Calculated properties

amorphous In-Zn-O with In:Zn = 2:1, O atom (bonded to 2 In and 2 Zn at 1.90 to 2.25 Å), no defects, quench #7 by HSE06 on r²SCAN geometries (remark: such values missed their lab check; a learned potential made the glass) => ¹⁷O quadrupole coupling C_Q (eQV_zz/h) 1.85 MHz
amorphous In-Ga-Zn oxide (In:Ga:Zn = 1:4:1), O atom (bonded to 1 In and 2 Ga; 2.98 Å from the defect) at an O vacancy (charge 0; the missing O was bonded to 1 In, 1 Ga and 1 Zn; nearest metals Ga at 1.5 Å, In at 1.6 Å, Zn at 2.2 Å, Ga at 3.3 Å and Ga at 3.6 Å) by HSE06 on r²SCAN geometries (remark: such values missed their lab check; a learned potential made the glass) => ¹⁷O quadrupole coupling C_Q (eQV_zz/h) 5.55 MHz
amorphous Ga-Zn oxide (Ga:Zn = 5:1), O atom (of a hydroxyl; neighbours Ga at 1.84 Å (which has 4 O), Ga at 1.89 Å (5 O); H at 1.044 Å; 1.04 Å from the defect) at interstitial H (charge +1; as a hydroxyl; nearest metals Ga at 2.3 Å, Ga at 2.4 Å, Zn at 2.4 Å, Ga at 2.7 Å and Ga at 2.8 Å), 1 eV broadening, energy scale calibrated to ZnO's measured peak by r²SCAN with half a core hole (remark: such values missed their lab check; a learned potential made the glass) => O K-edge absorption onset at a cross section of 0.25 Mb 534.61 eV, centre of gravity of the oxygen K-edge X-ray absorption spectrum over 528–548 eV 540.83 eV, O K-edge XAS peak position (1st of 2 peaks) 538.8 eV, energy of the 2nd of 2 peaks in the O K-edge XANES 542.5 eV
aqueous cleavage of the Ge-O bond of Ge(GeH3)2(OH)-OGeH3 (a cluster model of germanium's native oxide) by HF with H3O⁺, explicit solvation by 3 extra waters, 1 molar etchant in preassociated form, direct channel, not via an adduct by LC-ωPBE-D3(BJ)/SMD//B3LYP-D4 (remark: this method missed its lab check; a lower path may exist) => Gibbs energy of activation at 25 °C taken as the largest increase from the reactants or any preceding minimum on or off the reaction path 20.1 kJ mol⁻¹, log10 of the per-bond transition state theory rate in s⁻¹ at 25 °C with 1 M preformed etchant complex 9.3
film of Hf0.5Zr0.5O2 on SiO2-covered Si(001), O atom (bonded to 2 Si at 1.63 Å with an angle of 169°; 4.6 Å from the defect's centre; 0.2 Å into the Si from the Si/SiO2 interface at the channel's lower face) at an O vacancy (charge 0; 2.3 Å into the amorphous SiO2 from the SiO2/Hf0.5Zr0.5O2 interface nearest the channel's lower face) in a stack by HSE06 ΔSCF (remark: atoms' shifts narrowly missed their lab check; one small model of the interface; includes a wider rearrangement of the stack) => O 1s core-level shift (CLS) referenced to the same atom in the defect-free cell 0.03 eV
clean Mo(110), Hf atom (in C14H20HfO; bonded to O, H and 7 C, and to Mo of the surface) of reacted Hf(MeCp)2Me(OMe) (rearranged), adsorbate coverage of 0.65 per nm² by PBEsol ΔSCF on r²SCAN+rVV10 geometries (remark: its lab check passed, but had no case like this; its calibration, in a metal, may not carry over; other products may be lower; less sure for a transition metal in a compound) => EB(Hf 4f7/2) (EF = 0, calibrated to one experimental line) 15.15 eV
hydroxylated wurtzite ZnO(0001) (5.6 bridging OH/nm²), surface Zn atom (bonded to 3 O, and to N of the adsorbate; 1.2 Å below the adsorbate-free surface's top heavy atom; one of 2 alike) beside the adsorbed product of the step OH* + NH3 → NH2* + H2O, adsorbate coverage of 0.92 per nm² by r²SCAN ΔSCF on r²SCAN+rVV10 geometries (remark: the slab has an unscreened polarization field; the slab's own field lowers the top's lines by roughly 0.2 eV against the substrate's; the product may have lower forms) => Zn 2p3/2 chemical shift referenced to the substrate's own Zn 2p3/2 line 0.12 eV, Zn 2p3/2 initial-state shift vs. the substrate line 0.09 eV
amorphous 2:1:2 indium-gallium-zinc oxide, O atom (bonded to 2 In, 1 Ga and 1 Zn; 3.53 Å from the defect) at interstitial H (charge -1; as a hydroxyl; nearest metals Zn at 2.6 Å, Zn at 2.7 Å, In at 2.7 Å, Ga at 3.0 Å and Zn at 3.2 Å) by HSE06 on r²SCAN geometries (remark: such values missed their lab check; a learned potential made the glass; it may ionize in a larger cell; metals trap two of the electrons, and in HSE06 such forms are almost never as stable as charge +1; includes a lasting rearrangement of the glass) => ¹⁷O quadrupole coupling C_Q (eQV_zz/h) -3.07 MHz
V_P-H complex near the interface of Al2O3 on In-terminated InP(001), 2.0 Å into InP from interface 1 (cation-terminated top (001) face of InP, in contact with Al2O3) by r2SCAN (remark: one site in one model; the passivant doesn't stay bonded at the defect; includes a wider rearrangement of the stack; its depth differs with its charge; not checked against measurements) => binding energy with respect to atomic H (positive = exothermic binding), q = +2 → +2 3.41 eV
Zn2/Ir(111), non-reacted adsorption configuration by PBEsol (remark: the same calculation in r2SCAN+rVV10 missed its lab check) => relative energy of the upright or heaped isomer with respect to the flat-lying isomer 1.24 eV
atomic O adsorbed on Ru(10-15) precovered with 1.2 dmpd per nm², 1.69 nm² cell, dmpd: 2,4-dimethylpentadienyl by rev-vdW-DF2 (remark: this method missed its lab check on clean surfaces; the clean surface's cell may differ in width) => change in adsorption energy relative to the clean surface (positive = weaker binding) -0.01 eV
diamond (C), Mg–O complex (Mg(C)–O(C)), charge +2, spin 1, about C3v symmetry, nucleus: O with 3 C at 1.58 Å and 1 Mg at 1.77 Å, part of the defect, 3.03 Å from the atom with the most spin by HSE06 => local p-channel spin population (PAW-sphere projection) 0.003 electrons
HfO2 in the amorphous state, one triplet O2 molecule, lowest-energy site in one cell, centered 2.08 Å from the nearest atom of the pristine glass, shortest O–O contact 2.29 Å by r²SCAN on r²SCAN+rVV10 geometries (remark: not checked against measurements; a learned potential made the glass; bonds of the glass change; the search can miss sites where the gas takes an electron or reacts; the gas is partly an ion, which semilocal DFT favours) => gas insertion energy E_ins (w.r.t. the free gas, negative for binding) 1.42 eV
Pb2ZrTiO6 [R3m], substitutional Re on the Zr site (Re(Zr)), μi = μi(pure element) for every species by rev-vdW-DF2 with HSE06 band edges (remark: not checked against measurements) => ΔHf (EF = E_VBM + Eg/2) 5.87 eV, defect charge state q (EF at midgap) 3 e
amorphous In-Ga-O with In:Ga = 1:2, Ga atom (bonded to 6 O; to 4 O without the defect; 3.02 Å from the defect) at an O vacancy holding two H (charge +2; as one H on metal and a hydroxyl; the missing O was bonded to 2 In and 1 Ga; nearest metals Ga at 1.9 Å, In at 2.3 Å, In at 2.4 Å, In at 3.4 Å and Ga at 3.5 Å) by HSE06 on r²SCAN geometries (remark: such values missed their lab check; a learned potential made the glass; includes a lasting rearrangement of the glass; the sign means little, as η is near 1) => ⁷¹Ga quadrupole coupling constant (C_Q) -11.3 MHz
a bilayer of GaSe-type GaInS2 (S-In-Ga-S from the bottom) on SnSe2 in AbC BaaB stacking, sites lettered from the bottom, anions in capitals, strained to a common lattice by HSE06-D3(BJ) on r²SCAN+rVV10 geometries (remark: not checked against measurements) => electrostatic potential of the top vacuum region relative to the bottom one 335.4 mV
amorphous In-Ga-O with In:Ga = 1:1, Ga atom (neighbours O at 1.84, 1.89, 1.91 and 2.24 Å; H at 1.66 Å; nearest metal Ga at 2.98 Å; 1.66 Å from the defect) at an O vacancy holding one H (charge +1; as H on metal; the missing O was bonded to 2 In and 1 Ga; nearest metals Ga at 1.7 Å, In at 2.2 Å, In at 2.3 Å, In at 3.6 Å and In at 3.7 Å) by HSE06 ΔSCF on r²SCAN geometries (remark: not checked against measurements; a learned potential made the glass; without the cell's charged background, about 0.2 eV higher per unit of positive charge) => Ga 2p XPS binding energy shift vs. the mean over Ga atoms in the defect-free film 0.04 eV
water-induced Si–O bond scission in aqueous Si(OSiH3)(OH)2-OSiH3 (a molecular model of SiO2), +4 explicit H2O, pure H2O, associative by ωB97M-V/SMD//B3LYP-D4 (remark: this method missed its lab check; the change with temperature is unreliable) => ΔG‡(80 °C, largest rise from reactants or any earlier minimum) 94.0 kJ mol⁻¹, per-bond log10 TST rate (rate in s⁻¹) in water alone at T = 80 °C -1.0, ΔG‡(160 °C, largest rise from reactants or any earlier minimum) 112.9 kJ mol⁻¹, per-bond log10 TST rate (rate in s⁻¹) in water alone at T = 160 °C -0.7
ordered Ga0.5Al0.5Sb [P-4m2], substitutional Ir on the Al site (Ir(Al)), chemically ordered alloy by r²SCAN+rVV10 with HSE06 band edges (remark: a lower state may be missing) => highest stable charge state 1 e
OH⁻ attack on SiH(SiH3)(OH)-H (a cluster representing silicon) with Si–H cleavage in water, 3 additional explicit water molecules, 1 M etchant, associative mechanism by B3LYP-D4/C-PCM (remark: this method missed its lab check) => G(top) − G(bottom) at 25 °C for the two points that set the ωB97M-V barrier 75.0 kJ mol⁻¹
fluorine-terminated m-ZrO2(-111) with a F surface density of 18.0 nm⁻², ligand transfer F* + AlCl(CH3)2 → Cl* + AlF(CH3)2, which hands Cl to a top Zr atom (originally bonded to 5 F and 3 O; already with 2 Cl in place of as many F), A = 1.33 nm² per surface cell by HSE06-D3(BJ)//r²SCAN+rVV10 (remark: not checked against measurements; the ligand ends on another atom; the starting surface has a lower form; the surface is metastable, as it has a lower form) => ΔEr from the lowest-energy bound state found to the separated products 1.90 eV
GaP [F-43m], recoiling Ga atom, bonded to 4 P, 144-atom cell at 0 K, kicked along [-1 0.15 0.55], 46° from pointing at a bonded neighbour, on a line that passes 1.1 Å from the P atom 4.4 Å ahead by r²SCAN molecular dynamics => max. KE of any other atom (E_PKA = 20.6 eV) 4.1 eV, max. KE of any other atom (E_PKA = 24.8 eV) 6.2 eV, max. KE of any other atom (E_PKA = 27.1 eV) 7.5 eV, max. KE of any other atom (E_PKA = 29.7 eV) 8.9 eV
HfZrO4 [Pc], La on Zr's site next to W on Hf's site, polar orthorhombic phase, Hf and Zr in alternate (001) planes, charge 0, spin 1/2, about C1 symmetry, nucleus: La with 8 O at 2.29 to 2.89 Å, part of the defect, 3.74 Å from the atom with the most spin by PBEsol on HSE06 geometries (remark: hardly checked against measurements for such a metal; the isotropic part lacks core polarization) => isotropic HFCC for lanthanum-139 -0.14 MHz, anisotropic HF constant b of ¹³⁹La (defined by A∥ = a + 2b) 0.57 MHz
CH3C(N)NC(ads) on RuAl(110) with Al/Ru termination by rev-vdW-DF2 => longest intra-adsorbate C-H bond length 1.10 Å
As_Se in free-standing monolayer 1T-HfSe2 by dielectric-dependent range-separated hybrid r²SCAN (remark: such values missed their lab check) => transition level (+/-) above Ev 0.55 eV, transition level (+/-) below Ec 1.50 eV, ε(+1/-1) vs. vacuum -5.94 eV
Al3Zr [I4/mmm], randomly distributed substitutional Cl on Zr sites, D023 phase, concentration of 23% on the Zr sublattice, or 5.8 per 100 total lattice sites by PBEsol (remark: many defects may have changed form on relaxing) => mass per unit volume 3.79 g/cm³, volume dilatation referred to a perfect lattice of as many sites (uncertain by no less than 0.5 percentage points) 2.2 %
TiSi2 [Fddd], free-standing 0.87 nm thick (111) film, with a the shortest axis and c the longest, 14 atomic layers, both faces Si-terminated and cut 0.28 Å above the next Si layer, with 4.4 N atoms/nm² adsorbed in an ordered layer on the top face, 300 K, current along [10-1] by PBEsol on rescaled r²SCAN geometries (remark: not checked against measurements) => ballistic conductance per unit width at E − EF = -0.2 eV 4.60 G₀/nm, ballistic conductance per unit width at E − EF = -0.1 eV 4.18 G₀/nm, ballistic conductance per unit width at E − EF = +0.1 eV 3.66 G₀/nm, ballistic conductance per unit width at E − EF = +0.2 eV 3.75 G₀/nm
Ge(110) covered by 1 ML H (one per top Ge atom), etch step (*Ge)(*GeH)GeBr2 + Br(g) → (*Ge)GeBr3 + *GeH• (Br• breaking the Ge-Ge chain bond; once the site has reacted with 1 HBr), A = 1.36 nm² per surface cell by HSE06-D3(BJ)//r²SCAN+rVV10 (remark: not checked against measurements; other bonds change too; without the halogen atom's spin-orbit coupling) => E(product) − E(separated reactants) -1.43 eV
thermal ALD of NiSi2 on Si-terminated NiSi2(111) from Ni(EtCp)2, then Si3H8, doses: 10 Pa for 2 s then 100 Pa for 10 s, with 5 s purges by a mean-field microkinetic model on r²SCAN+rVV10//rev-vdW-DF2 (worse than guessing on published processes) (remark: this model missed its lab check; growth from the precursor alone may be false; the model has no sink for the precursor's carbon, so any that stays limits growth; no sign that the precursor is stable; saturation is unsure, as dense layers rebuild the surface; the window has gaps; a dose's limit may be the assumed depth at some temperatures) => maximum ALD window temperature in a 50–400 °C scan 325 °C
α-Al2O3(1-102), hydroxylated with 4.1 singly coordinated (terminal) OH and 4.1 bridging OH per nm², ordered monolayer of the aminosilane C10H17NSi (O-H* + R-SiMe2(NMe2) → O-SiMe2R* + HNMe2, R = phenyl), coverage 2.74 molecules nm⁻², 2 per surface cell by r²SCAN+rVV10 on rev-vdW-DF2 geometries (remark: not checked against measurements) => energy change per molecule on reaction of the gas with the uncoated surface (negative if energy is released) -1.17 eV
amorphous Si4O5N2, reaction Si-O + HCl → Si-Cl + H-O of one molecule with one Si-O bond, mean over 3 typical bonds by r²SCAN on r²SCAN+rVV10 geometries (remark: barely checked against measurements; a learned potential made the glass; probably about 0.2 eV too low, to judge by coupled cluster on molecules; many such bonds gave no path; at some sites the attacked bond doesn't fully break; at some sites a higher saddle may lie on the way) => ΔE‡ (relative to the separated gas molecule and glass) 1.99 eV, barrier to reaction from the molecule's energetically most favourable state beside the bond 1.26 eV
Mo2N [I41/amd], Ge migration by the interstitial mechanism by r2SCAN => Bader charge on Ge in the most stable configuration -0.59 e, Ge magnetic moment in the lowest-energy configuration 0 μB, ΔV_rel (ground state) 18.8 Å³, nearest germanium-molybdenum separation in the lowest-energy state 2.32 Å, nearest germanium-nitrogen separation in the lowest-energy state 2.89 Å